First-principles data

Q: What does r2SCAN with semicore states give for a Zn atom (bonded to 4 O at 1.91 to 2.11 Å) in amorphous InGaZnO4 (defect-free, quenched sample 2) (remark: such values missed their lab check; a learned potential made the glass)?
A: The C_Q(⁶⁷Zn) is -23.5 MHz.